tetragonal Mg-Sc-Pd-Pt compound Mg2Sc2Pd5Pt7 (I-42m)
functional: r2SCAN+SOC
computed E_gap: 0.0 eV

rhombohedral chromium gallium carbide (Cr2GaC) (R-3m), (11-20)-oriented surface, 8.5 Å film
functional: HSE12
computed E_gap: 0.0 eV
expt.: bulk Cr2GaC (Cr2AlC type, P63/mmc): band gap = 0 eV (a metal, no gap)

orthorhombic Ca-Pd-Ag compound Ca2Pd2Ag (Immm)
functional: HSE
computed E_gap: 0.0 eV

(0 0 1)-oriented tetragonal Fe-Al compound Fe4Al3 surface (I4/mmm), 9.8 Å film
functional: HSE
computed E_gap: 0.0 eV

(1 1 0)-oriented monoclinic Ag-Cu compound Ag4Cu3 surface (C2/m), 10.9 Å film
functional: HSEsol
computed E_gap: 0.0 eV

triclinic Cd2SnGeP3As (P1)
functional: r2SCAN0
computed E_gap: 2.0 eV

lanthanum platinum telluride La3PtTe2, film, in (100) orientation,, about 9 Å thick (on the ordered crystal's own axes)
functional: HISS
computed E_gap: 0.0 eV

hexagonal strontium silver phosphide SrAgP (P63/mmc)
functional: HISS
computed E_gap: 1.2 eV

GdTlSe2 (R-3m), (11-20) surface, 4.1 Å film
functional: GGA-PBEsol
computed E_gap: 1.3 eV

(1 1 0)-oriented cubic Ca-Pd-Au compound Ca2PdAu surface (Fm-3m), 7.5 Å film
functional: HISS+SOC
computed E_gap: 0.0 eV

MoIr2 (Pnma)
functional: HSEsol
computed E_gap: 0.0 eV

(0 0 1)-oriented orthorhombic thallium iron bromide TlFeBr4 surface (Pnna), 10.1 Å film
functional: r²SCAN
remark: not the ground state
computed E_gap: 1.6 eV

triclinic NbSeSI2 (P-1), two-dimensional (2D) nanosheet, 1 layer
functional: HSE06+D3
computed E_gap: 2.4 eV

(1 0 0)-oriented tetragonal strontium indium nitride SrInN surface (P4/nmm), 3.8 Å film
functional: vdW-DF2
computed E_gap: 0.9 eV

CuGa2PSeS (C2221)
functional: DD-RSH-CAM
computed E_gap: 1.8 eV

ZrTi2Nb6 (C2/m), (010) surface, 6.9 Å film
functional: HSE12s
computed E_gap: 0.0 eV

CsRb3C4O4 (Amm2)
functional: r²SCAN
computed E_gap: 2.8 eV

(1 0 0)-oriented tetragonal sodium aluminum selenide NaAlSe2 surface (I4/mcm), 7.5 Å film
functional: GW (G₀W₀@r2SCAN)
computed E_gap: 4.8 eV

scandium cobalt carbide ScCoC2, film, in (100) orientation,, about 12 Å thick, with Ir for the outermost Co
functional: HISS
computed E_gap: 0.0 eV

(1 1 0)-oriented cubic Sc-Ir-Co-Ga compound ScIrCoGa surface (F-43m), 6.4 Å film
functional: r²SCAN
computed E_gap: 0.0 eV

tetragonal titanium manganese oxide TiMnO4 (I-4m2)
functional: HSE
computed E_gap: 1.6 eV

CdI2-type hafnium disulphide, two-dimensional (2D) nanosheet, 3 layers
functional: rev-vdW-DF2
computed E_gap: 1.1 eV
expt.: HfS2 (P-3m1): band gap = 1.96 eV (n-type)

Sc5PAs4 (Immm)
functional: r²SCAN
computed E_gap: 0.0 eV

triclinic AgGaClBr3 (P1)
functional: HSEsol
computed E_gap: 4.2 eV

cadmium mercury telluride Cd2HgTe3, film, in (100) orientation,, about 14 Å thick ({11-20} on the underlying hexagonal axes), with Se for the outermost Te
functional: r²SCAN
computed E_gap: 1.2 eV

NiWO4 (P2/c), (110) surface, 10.6 Å film
functional: GGA-PBEsol
remark: not the ground state
computed E_gap: 0.3 eV
expt.: bulk NiWO4 (wolframite, P2/c): band gap = 2.97 eV

(11-20)-oriented hexagonal yttrium gold copper silicide Y2AuCuSi2 surface (P-6m2), 4.2 Å film
functional: SOGGA
computed E_gap: 0.3 eV

BaAg3In, (100) film, about 8 Å thick, with Cu for the outermost Ag
functional: HSE
computed E_gap: 0.0 eV

orthorhombic ordered Cd0.5Zn0.5O (Pna21)
functional: HSEsol
computed E_gap: 1.5 eV

monoclinic V-Cu-Au compound V10CuAu (C2/m)
functional: GGA-PBEsol
remark: doubtful: it relaxed to a cell whose proportions differ from the given one's by over 8%
computed E_gap: 0.0 eV

(10-10)-oriented rhombohedral Ba-Cu-Al compound BaCu2Al surface (R-3m), 6.2 Å film
functional: HSEsol
computed E_gap: 0.0 eV

Rb2SbF5 (Cmcm), (001) surface, 6.8 Å film
functional: HISS+SOC
computed E_gap: 5.9 eV